Relaxed structures from a DFT study of randomly placed Cu atoms on Mo sites in Mo (Im-3m); 6.0 per 100 lattice sites

They can include metastable forms, forms that only their symmetry keeps from distorting, and reference structures, such as a clean host or a free molecule. Many lattices were held, and may come from another functional. Learned potentials proposed many of the starting structures, and made any amorphous part.

A periodic cell (12 Cu and 188 Mo atoms), relaxed in PBEsol with the lattice free:
200
Lattice="-3.1029 -6.2177 -12.4357 3.1148 -12.4353 6.2149 -13.9911 -1.5456 4.6661" pbc="T T T"
Mo -4.664 -7.828 -10.885
Mo -6.222 -9.323 -9.319
Mo -3.093 -9.331 -9.311
Mo -6.202 -6.222 -9.316
Mo -3.109 -6.218 -9.336
Mo -1.546 -13.986 -7.753
Mo -7.781 -10.929 -7.768
Mo -4.652 -10.872 -7.825
Mo -1.547 -10.885 -7.775
Mo -13.992 -7.829 -7.775
Mo -10.879 -7.771 -7.773
Mo -7.768 -7.785 -7.768
Mo -4.65 -7.754 -7.768
Mo -4.654 -4.604 -7.769
Mo -3.086 -15.532 -6.282
Mo -6.208 -15.541 -6.219
Mo -12.441 -12.466 -6.227
Mo -9.338 -12.422 -6.216
Mo -6.196 -12.424 -6.21
Mo -3.098 -12.435 -6.216
Mo -15.55 -9.309 -6.215
Mo -12.425 -9.325 -6.208
Mo -9.323 -9.321 -6.203
Mo -6.216 -9.321 -6.225
Mo -3.101 -9.327 -6.208
Mo -12.44 -6.223 -6.226
Mo -9.309 -6.22 -6.21
Mo -6.207 -6.21 -6.213
Mo -3.098 -6.203 -6.227
Cu -4.634 -17.081 -4.669
Mo -1.596 -17.117 -4.67
Mo -13.983 -13.987 -4.674
Mo -10.873 -13.984 -4.665
Mo -7.764 -13.985 -4.719
Mo -4.648 -14.049 -4.654
Mo -13.98 -10.881 -4.721
Mo -10.872 -10.856 -4.663
Mo -7.766 -10.875 -4.662
Mo -4.652 -10.889 -4.676
Mo -1.545 -10.88 -4.667
Mo -13.986 -7.765 -4.654
Mo -7.772 -7.767 -4.661
Mo -4.663 -7.773 -4.662
Mo -1.535 -7.773 -4.663
Mo -10.873 -7.709 -4.656
Mo -7.821 -4.661 -4.673
Mo -4.662 -4.664 -4.663
Mo -7.711 -17.102 -4.649
Mo -1.539 -13.995 -4.613
Mo -1.525 -4.661 -4.612
Mo -6.217 -18.659 -3.101
Mo -9.32 -18.648 -3.115
Mo 0.034 -15.551 -3.115
Mo -12.429 -15.536 -3.114
Mo -9.317 -15.544 -3.105
Mo -6.215 -15.528 -3.1
Mo -3.085 -15.536 -3.109
Mo -12.432 -12.431 -3.118
Mo -9.32 -12.442 -3.109
Mo -6.202 -12.439 -3.113
Mo -3.094 -12.417 -3.117
Mo 0.026 -12.415 -3.086
Mo -15.534 -9.315 -3.107
Mo -12.432 -9.313 -3.103
Mo -9.321 -9.329 -3.056
Mo -6.21 -9.32 -3.112
Mo -3.1 -9.312 -3.101
Mo 0.011 -9.315 -3.086
Mo -15.538 -6.209 -3.096
Mo -12.446 -6.213 -3.1
Mo -6.21 -6.206 -3.111
Mo -3.112 -6.216 -3.122
Mo -6.21 -3.105 -3.105
Mo -3.116 -3.072 -3.12
Mo -9.31 -6.225 -3.025
Mo -13.983 -17.094 -1.551
Mo -10.876 -17.116 -1.555
Mo -4.652 -17.097 -1.613
Mo -10.874 -13.994 -1.558
Mo -7.749 -13.985 -1.568
Mo -4.589 -13.979 -1.55
Mo -13.984 -10.869 -1.565
Mo -10.879 -10.901 -1.57
Mo -7.749 -10.895 -1.563
Mo -1.561 -10.868 -1.563
Mo -10.876 -7.766 -1.556
Mo -1.543 -7.725 -1.551
Mo -13.986 -4.655 -1.55
Mo -4.611 -4.661 -1.554
Cu -1.551 -4.653 -1.563
Mo -10.893 -4.635 -1.604
Mo -7.745 -4.641 -1.562
Mo -1.562 -1.611 -1.561
Mo -7.764 -17.096 -1.505
Mo -13.98 -13.982 -1.544
Cu -1.517 -13.96 -1.527
Mo -4.654 -10.874 -1.547
Mo -13.978 -7.759 -1.541
Mo -7.752 -7.763 -1.548
Mo -4.655 -7.77 -1.532
Mo -12.446 -18.65 -0.023
Mo -12.425 -15.539 0.002
Mo -9.323 -15.521 -0.006
Mo -6.193 -15.534 -0.01
Mo -3.091 -15.543 0.013
Mo 0.027 -15.514 0.011
Cu -0.019 -12.452 -0.026
Mo -12.422 -12.424 0.004
Mo -9.319 -12.381 0.019
Mo -6.198 -12.437 -0.004
Mo -3.077 -12.414 0.005
Mo -12.367 -9.313 0.011
Cu -9.314 -9.336 -0.003
Mo -6.254 -9.321 0.006
Mo -3.116 -9.316 0.003
Mo -12.375 -6.186 -0.001
Cu -9.339 -6.164 0.001
Mo -6.263 -6.204 0.001
Mo -3.134 -6.215 0.001
Mo 0.012 -6.25 -0.005
Mo -9.329 -3.157 0.003
Mo -6.215 -3.101 0.001
Mo -3.107 -3.107 0.001
Mo 0.059 -3.092 -0.003
Mo -0.009 -9.382 0.056
Mo -7.761 -14.036 1.549
Mo -1.557 -13.99 1.527
Mo -13.972 -7.766 1.542
Mo -1.562 -7.709 1.535
Mo -13.968 -4.653 1.543
Mo -10.818 -17.092 1.552
Cu -7.751 -17.103 1.562
Mo -10.871 -13.984 1.554
Mo -4.655 -13.972 1.56
Mo 1.557 -14.002 1.552
Mo -10.875 -10.889 1.561
Mo -7.758 -10.909 1.566
Mo -4.663 -10.865 1.558
Mo -1.573 -10.88 1.55
Mo -10.872 -7.771 1.559
Mo -7.763 -7.769 1.55
Mo -4.662 -7.77 1.606
Cu -1.538 -4.67 1.572
Mo -10.895 -4.641 1.607
Mo -7.747 -4.642 1.557
Mo -4.607 -4.646 1.552
Mo -7.776 -1.552 1.552
Mo -4.669 -1.501 1.551
Mo -9.328 -6.22 3.037
Mo -12.458 -15.547 3.092
Mo -9.339 -15.528 3.112
Mo -6.198 -15.528 3.111
Mo -12.433 -12.42 3.1
Mo -6.211 -12.431 3.11
Mo -3.106 -12.436 3.109
Mo 0 -12.374 3.056
Mo -12.434 -9.314 3.119
Mo -9.328 -9.323 3.056
Mo -6.217 -9.32 3.108
Mo -3.045 -9.333 3.098
Cu -0.018 -9.325 3.102
Mo 0.006 -6.295 3.123
Mo -12.509 -6.228 3.103
Mo -6.221 -6.208 3.102
Mo -3.111 -6.216 3.114
Mo -12.451 -3.092 3.101
Mo -9.318 -3.098 3.107
Mo -6.217 -3.107 3.114
Mo -9.324 -12.432 3.165
Mo -1.548 -13.988 4.647
Mo -10.945 -13.991 4.654
Mo -7.766 -13.981 4.654
Mo -4.655 -13.97 4.664
Mo -7.769 -10.861 4.657
Mo -1.557 -10.899 4.721
Mo 1.561 -10.909 4.67
Mo -10.894 -10.847 4.654
Mo -4.661 -10.826 4.657
Mo -7.722 -7.772 4.661
Cu -4.652 -7.774 4.657
Mo -1.615 -7.761 4.682
Mo -10.86 -7.707 4.653
Cu -10.879 -4.686 4.656
Mo -7.829 -4.663 4.662
Mo -9.325 -15.473 6.208
Mo -12.374 -12.417 6.212
Cu -9.342 -12.431 6.217
Mo -6.265 -12.444 6.214
Mo -3.125 -12.436 6.215
Mo 0.012 -12.448 6.188
Mo 3.11 -12.434 6.213
Mo -9.335 -9.377 6.198
Mo -12.433 -9.308 6.212
Mo -6.221 -9.331 6.224
Mo -12.502 -6.224 6.229
Mo -10.902 -13.992 7.772
Mo -7.764 -13.986 7.777
Mo -10.944 -10.868 7.787
Mo -7.764 -10.865 7.783
Mo -9.329 -12.432 9.275

A periodic cell (12 Cu and 188 Mo atoms), relaxed in PBEsol with the lattice free:
200
Lattice="0.0095 -6.2192 -12.4389 -12.4428 -6.2082 3.1137 -6.2255 12.4322 -6.2116" pbc="T T T"
Mo -7.83 4.644 -17.097
Mo -12.457 3.043 -15.558
Mo -9.337 3.096 -15.563
Mo -6.223 6.214 -15.568
Cu -12.425 0.01 -15.537
Mo -6.22 3.1 -15.548
Mo -17.136 -1.552 -13.991
Mo -14.002 -1.572 -13.974
Mo -10.866 -1.581 -13.976
Mo -7.768 -1.556 -13.983
Mo -4.654 -1.627 -14.001
Mo -7.783 1.547 -13.998
Mo -4.667 1.524 -13.992
Mo -17.101 1.553 -14.027
Mo -14.015 1.553 -13.978
Mo -10.88 1.566 -13.976
Mo -10.891 4.661 -14.048
Mo -7.781 4.662 -13.991
Mo -4.664 4.655 -13.976
Mo -12.446 0.001 -12.48
Mo -6.228 6.203 -12.454
Mo -3.08 -6.224 -12.428
Mo -15.553 -3.117 -12.436
Mo -12.433 -3.109 -12.431
Mo -9.322 -3.12 -12.438
Mo -6.221 -3.139 -12.414
Mo -3.105 -3.122 -12.42
Mo -15.557 -0.006 -12.438
Mo -9.329 -0.003 -12.437
Mo -6.213 -0.018 -12.425
Mo -3.105 -0.013 -12.434
Mo -15.559 3.107 -12.443
Mo -12.449 3.109 -12.445
Mo -9.332 3.116 -12.434
Mo -6.226 3.105 -12.433
Mo -9.327 6.22 -12.435
Mo -13.984 -7.769 -10.886
Mo -10.854 -7.824 -10.946
Mo -7.732 -7.784 -10.889
Cu -4.714 -7.739 -10.936
Mo -13.994 -4.661 -10.88
Mo -10.87 -4.686 -10.882
Mo -7.75 -4.666 -10.874
Mo -4.631 -4.696 -10.913
Mo -1.539 -4.68 -10.893
Mo -13.998 -1.552 -10.875
Mo -10.887 -1.561 -10.875
Mo -7.777 -1.562 -10.873
Mo -4.663 -1.563 -10.874
Mo -1.55 -1.559 -10.877
Mo -7.778 1.548 -10.885
Mo -13.999 1.562 -10.878
Mo -10.888 1.555 -10.871
Mo -4.665 1.574 -10.867
Mo -13.995 4.678 -10.884
Mo -10.887 4.666 -10.899
Mo -7.778 4.667 -10.868
Mo -7.71 7.777 -10.893
Mo -17.117 1.558 -10.843
Mo -4.671 4.723 -10.826
Mo -9.321 -6.232 -9.352
Mo -6.23 -6.223 -9.358
Mo -12.44 -9.333 -9.344
Mo -9.32 -9.322 -9.345
Mo -12.436 -6.231 -9.328
Mo -3.107 -6.211 -9.334
Mo -15.558 -3.105 -9.321
Mo -12.44 -3.11 -9.318
Mo -9.328 -3.11 -9.324
Mo -6.201 -3.108 -9.313
Mo -3.094 -3.117 -9.311
Mo -15.552 -0.002 -9.329
Mo -12.446 0.005 -9.333
Mo -9.331 0.01 -9.3
Mo -6.218 0.001 -9.311
Mo -3.114 -0.005 -9.319
Mo -15.55 3.125 -9.337
Mo -12.443 3.118 -9.324
Mo -9.326 3.132 -9.321
Mo -6.228 3.097 -9.332
Mo -12.454 6.223 -9.269
Mo -6.26 6.228 -9.322
Mo -9.342 6.278 -9.325
Mo -6.285 9.402 -9.301
Mo -10.883 -7.771 -7.796
Mo -7.765 -7.768 -7.786
Mo -13.992 -4.667 -7.767
Mo -10.88 -4.653 -7.765
Mo -7.77 -4.661 -7.77
Mo -4.661 -4.665 -7.787
Mo -1.547 -4.653 -7.773
Mo -7.767 -1.554 -7.756
Mo -13.998 -1.542 -7.757
Mo -10.887 -1.541 -7.751
Mo -4.653 -1.542 -7.755
Mo -1.545 -1.544 -7.769
Mo -14.052 1.574 -7.767
Mo -10.911 1.562 -7.757
Mo -7.787 1.561 -7.759
Mo -17.085 4.64 -7.753
Mo -14.002 4.673 -7.779
Mo -10.855 4.662 -7.783
Mo -7.731 4.67 -7.754
Cu -4.674 4.675 -7.778
Mo -10.885 7.793 -7.772
Mo -7.759 7.762 -7.767
Cu -17.128 1.567 -7.746
Mo -4.661 1.603 -7.737
Mo -9.337 9.327 -6.277
Mo -12.434 -9.319 -6.227
Mo -12.433 -6.205 -6.189
Mo -9.322 -6.219 -6.224
Mo -6.209 -6.214 -6.223
Mo -15.542 -3.11 -6.213
Mo -12.444 -3.093 -6.208
Mo -9.336 -3.103 -6.209
Mo -6.214 -3.104 -6.211
Mo -3.111 -3.103 -6.163
Mo -15.524 0.017 -6.206
Mo -12.435 0.021 -6.213
Mo -9.322 0.008 -6.15
Mo -6.217 0.004 -6.189
Mo -3.095 0.009 -6.196
Mo -15.557 3.136 -6.202
Mo -9.337 3.109 -6.202
Mo -6.232 3.096 -6.192
Mo -3.1 3.11 -6.192
Mo -12.456 3.176 -6.219
Mo -15.52 6.222 -6.233
Cu -12.425 6.243 -6.218
Mo -9.392 6.222 -6.219
Mo -6.252 6.223 -6.194
Mo -6.231 9.326 -6.221
Mo -10.881 -7.76 -4.656
Mo -7.765 -4.655 -4.659
Mo -4.655 -4.665 -4.675
Mo -1.534 -1.539 -4.678
Mo -17.107 1.533 -4.709
Mo -13.999 1.575 -4.668
Mo -13.999 4.669 -4.665
Mo -10.891 4.671 -4.665
Mo -7.79 4.664 -4.656
Mo -4.652 4.654 -4.705
Mo -14.068 7.781 -4.661
Mo -10.888 7.834 -4.66
Mo -7.794 7.768 -4.662
Mo -4.677 7.767 -4.681
Mo -13.994 -4.652 -4.645
Mo -10.879 -4.651 -4.64
Mo -10.919 -1.55 -4.63
Mo -7.767 -1.559 -4.641
Mo -14.054 -1.539 -4.644
Mo -4.663 -1.535 -4.648
Mo -10.901 1.57 -4.649
Mo -7.771 1.55 -4.641
Mo -4.664 1.55 -4.586
Mo -1.557 1.568 -4.645
Mo -17.094 4.677 -4.645
Mo -12.438 -9.296 -3.117
Mo -9.334 -6.188 -3.109
Mo -12.423 -3.098 -3.111
Mo -9.3 -3.065 -3.111
Mo -6.143 -3.103 -3.105
Cu -3.1 -3.104 -3.101
Mo -3.07 -0.074 -3.096
Mo -15.544 0.023 -3.092
Mo -12.421 0.036 -3.119
Cu -9.359 -0.03 -3.06
Mo -6.271 -0.014 -3.08
Mo -15.562 3.116 -3.107
Mo -9.336 3.051 -3.1
Mo -6.237 3.103 -3.095
Mo -3.114 3.084 -3.093
Mo -12.454 3.17 -3.104
Mo -15.511 6.209 -3.109
Mo -9.394 6.196 -3.113
Mo -6.247 6.207 -3.101
Mo -3.114 6.199 -3.104
Mo -12.433 -6.193 -3.038
Mo -7.778 -4.651 -1.568
Mo -13.943 -1.546 -1.553
Cu -10.864 -1.507 -1.563
Mo -13.998 1.553 -1.555
Mo -10.866 -4.589 -1.522
Mo -7.766 -1.583 -1.547
Mo -4.663 -1.524 -1.518
Mo -1.537 -1.521 -1.525
Mo -10.892 1.528 -1.531
Cu -4.701 1.49 -1.523
Mo -7.743 1.572 -1.533
Mo -1.57 1.567 -1.543
Cu -12.387 -6.176 0.024
Mo -12.47 -3.131 -0.013
Mo -9.3 -3.096 -0.009
Mo -6.231 -3.142 -0.018
Mo -12.431 0.008 0.002
Mo -9.254 0.007 -0.02
Cu -6.178 0.002 -0.003
Cu -10.904 -4.69 1.513
Mo -12.437 -6.221 3.066

A periodic cell (12 Cu and 188 Mo atoms), relaxed in PBEsol with the lattice free:
200
Lattice="0.0079 12.4261 6.2079 -0.0011 6.2254 -12.4402 -15.5526 -0.0073 -0.005" pbc="T T T"
Mo -9.338 6.229 -12.437
Mo -0.009 6.224 -12.433
Mo -14.006 7.78 -10.882
Mo -10.89 7.773 -10.882
Mo -7.775 7.774 -10.889
Mo -4.663 7.832 -10.885
Mo -1.569 7.762 -10.885
Mo -12.443 6.219 -9.332
Mo -9.323 6.208 -9.328
Mo -6.214 6.216 -9.28
Mo -3.105 6.212 -9.33
Mo -0.006 6.28 -9.324
Mo -12.492 9.328 -9.335
Mo -9.346 9.321 -9.336
Mo -6.221 9.31 -9.318
Mo -3.054 9.299 -9.319
Cu -0.055 9.385 -9.3
Mo -15.536 12.393 -9.318
Mo -9.32 12.423 -9.329
Mo -6.223 12.448 -9.323
Mo -13.999 4.681 -7.785
Mo -10.877 4.678 -7.787
Mo -7.779 4.653 -7.779
Mo -4.648 4.652 -7.774
Mo -1.548 4.682 -7.773
Mo -14.011 7.778 -7.769
Mo -10.896 7.781 -7.78
Mo -7.788 7.772 -7.774
Mo -4.653 7.777 -7.778
Mo -1.567 7.804 -7.756
Mo -13.97 10.883 -7.782
Mo -10.892 10.882 -7.777
Mo -7.756 10.877 -7.785
Mo -4.611 10.876 -7.846
Cu -1.511 10.901 -7.759
Mo -14.015 13.977 -7.815
Mo -10.884 13.965 -7.795
Mo -7.778 13.985 -7.788
Mo -4.665 13.977 -7.8
Mo -1.563 13.958 -7.754
Mo -15.521 9.355 -6.259
Mo -15.474 15.522 -6.252
Mo -3.088 15.537 -6.257
Mo -15.494 3.105 -6.224
Mo -9.386 3.108 -6.217
Mo -3.09 3.115 -6.231
Mo -6.225 3.164 -6.221
Mo -12.429 6.169 -6.208
Mo -9.289 6.216 -6.217
Cu -6.204 6.22 -6.216
Mo -3.165 6.222 -6.222
Mo -0.019 6.232 -6.215
Mo -12.439 9.332 -6.232
Mo -9.323 9.327 -6.23
Mo -6.202 9.267 -6.229
Mo -3.093 9.327 -6.221
Mo -9.347 12.434 -6.183
Mo -6.208 12.41 -6.234
Mo -3.13 12.429 -6.239
Cu -0.024 12.426 -6.242
Mo -12.493 12.496 -6.244
Cu -12.444 15.521 -6.22
Mo -9.384 15.543 -6.234
Mo -6.222 15.533 -6.239
Mo -12.441 18.611 -6.235
Mo -6.212 18.639 -6.22
Mo -3.109 18.647 -6.233
Mo -14.007 4.68 -4.661
Mo -10.877 4.672 -4.654
Mo -7.787 4.656 -4.663
Mo -1.551 4.671 -4.666
Mo -13.991 7.774 -4.676
Mo -10.89 7.769 -4.674
Mo -7.786 7.772 -4.656
Mo -1.543 7.779 -4.667
Mo -14.001 10.872 -4.67
Mo -10.901 10.869 -4.687
Mo -7.768 10.874 -4.69
Mo -4.665 10.885 -4.707
Mo -1.579 10.906 -4.722
Cu -1.497 13.946 -4.738
Mo -10.896 13.981 -4.675
Mo -7.742 13.994 -4.692
Mo -4.605 13.992 -4.68
Mo -1.549 17.046 -4.668
Mo -14.006 17.103 -4.678
Mo -10.879 17.096 -4.668
Mo -7.771 17.091 -4.671
Mo -4.659 17.107 -4.678
Mo -4.651 4.654 -4.595
Mo -4.656 7.779 -4.596
Mo -14.043 13.977 -4.641
Mo -12.44 3.105 -3.16
Mo -6.241 6.208 -3.182
Mo -15.527 12.409 -3.158
Mo -9.33 3.111 -3.107
Mo -6.231 3.093 -3.13
Mo -3.099 3.087 -3.124
Mo -0.007 3.112 -3.091
Mo -12.441 6.21 -3.053
Mo -9.325 6.232 -3.106
Mo -3.091 6.211 -3.13
Mo -0.003 6.221 -3.1
Mo -12.438 9.32 -3.116
Mo -6.224 9.343 -3.135
Mo -3.101 9.338 -3.131
Mo -0.008 9.328 -3.135
Mo -9.329 9.374 -3.119
Mo -12.388 12.436 -3.131
Cu -9.336 12.434 -3.127
Mo -6.257 12.437 -3.13
Mo -3.108 12.415 -3.14
Mo -15.528 15.549 -3.129
Mo -12.437 15.542 -3.133
Mo -9.33 15.479 -3.126
Mo -6.212 15.539 -3.125
Mo -3.099 15.534 -3.131
Mo -7.783 1.554 -1.559
Mo -4.666 1.605 -1.557
Mo -1.551 1.554 -1.551
Mo -14.03 4.644 -1.561
Mo -10.858 4.65 -1.565
Mo -7.714 4.666 -1.555
Cu -4.669 4.658 -1.574
Mo -14.023 7.776 -1.579
Mo -10.853 7.77 -1.571
Mo -7.704 7.767 -1.555
Cu -4.678 7.777 -1.576
Mo -1.613 7.767 -1.558
Mo -4.662 10.82 -1.577
Mo -13.992 10.876 -1.573
Mo -10.898 10.871 -1.556
Mo -7.76 10.87 -1.561
Mo -1.544 10.878 -1.581
Mo -13.999 13.969 -1.581
Mo -10.884 13.989 -1.573
Mo -7.759 13.993 -1.565
Mo -4.653 13.97 -1.578
Mo -1.544 13.992 -1.631
Mo -14.004 1.549 -1.548
Mo -10.895 1.55 -1.549
Mo -1.614 4.666 -1.544
Mo -9.328 12.424 -0.07
Mo -12.441 3.143 -0.014
Mo -9.322 3.109 -0.003
Mo -6.223 3.091 0.001
Mo -3.095 3.108 0.003
Mo -15.514 6.202 0.005
Cu -12.446 6.205 -0.007
Mo -9.37 6.207 -0.006
Mo -6.229 6.197 -0.02
Mo -3.103 6.21 -0.01
Mo -12.44 9.278 0.007
Mo -9.321 9.313 -0.016
Mo -6.226 9.328 0.001
Mo -3.09 9.331 -0.003
Mo 0.002 9.315 -0.017
Mo -15.545 12.415 -0.037
Mo -3.102 12.435 -0.019
Mo -12.441 12.462 -0.018
Mo -6.21 12.451 -0.019
Cu -12.435 15.529 -0.021
Mo -0.006 3.109 0.057
Mo -4.667 7.713 1.493
Mo -10.875 7.776 1.55
Mo -7.769 7.758 1.54
Mo -13.994 10.865 1.536
Mo -10.884 10.875 1.536
Mo -7.779 10.87 1.543
Mo -4.664 10.859 1.53
Mo -1.545 10.87 1.546
Mo -7.763 13.978 1.53
Mo -4.656 13.978 1.53
Mo -1.549 13.984 1.516
Cu -4.658 4.645 1.596
Mo -14.03 4.667 1.567
Mo -10.868 4.65 1.563
Mo -7.709 4.655 1.551
Mo -1.638 4.672 1.565
Mo -14.009 7.765 1.555
Mo -1.551 7.757 1.558
Mo -14 13.972 1.555
Mo -10.87 13.971 1.557
Mo -12.435 6.209 3.053
Mo -3.078 6.239 3.107
Mo -12.432 9.313 3.145
Mo -9.32 9.317 3.096
Mo -6.21 9.315 3.099
Mo -3.108 9.312 3.095
Mo -0.007 9.303 3.099
Mo -12.437 12.423 3.093
Mo -9.32 12.427 3.086
Mo -6.214 12.425 3.092
Mo -3.104 12.419 3.102
Mo -0.001 12.425 3.1
Mo -13.996 10.87 4.637
Mo -10.875 10.872 4.639
Mo -4.657 10.884 4.646
Mo -7.763 10.87 4.659
Mo -1.545 10.86 4.663
